| crystal | functional | result |
|---|---|---|
| cubic Al(100) deposited on cubic BeTe(100), coincidence cell 2 | r²SCAN+rVV10 | shortest nearest-neighbour distance across the interface 2.53 Å; interfacial dipole -0.765 eV |
| orthorhombic LaRh(111) deposited on tetragonal CdSnAs2(110) | r²SCAN+rVV10 | shortest nearest-neighbour distance across the interface 2.38 Å; interfacial dipole -1.46 eV |
| cubic Pt(111) deposited on tetragonal KInTe2(110) | r²SCAN+rVV10 | shortest nearest-neighbour distance across the interface 2.71 Å; interfacial dipole 2.95 eV |
| cubic TiN(100) deposited on cubic MgO(100) | r²SCAN+rVV10 | shortest nearest-neighbour distance across the interface 2.14 Å; interfacial dipole 1.14 eV |
| cubic RuAl(100) deposited on cubic ZnGa2O4(100), coincidence cell 2 | r²SCAN+rVV10 | shortest nearest-neighbour distance across the interface 1.96 Å; interfacial dipole -0.666 eV |
| cubic Ag(111) deposited on trigonal Sc2C(0001), coincidence cell 2 | r²SCAN+rVV10 | shortest nearest-neighbour distance across the interface 2.72 Å; contact potential across the interface 0.209 eV |
| Pm-3m ScPt3(100) on Pm-3m SrZrO3(100) | r²SCAN+rVV10 | shortest nearest-neighbour distance across the interface 2.05 Å; interfacial dipole 3.08 eV |
| tetragonal In(001) deposited on cubic CdTe(100) | r²SCAN+rVV10 | shortest nearest-neighbour distance across the interface 3.04 Å; interfacial dipole -0.517 eV |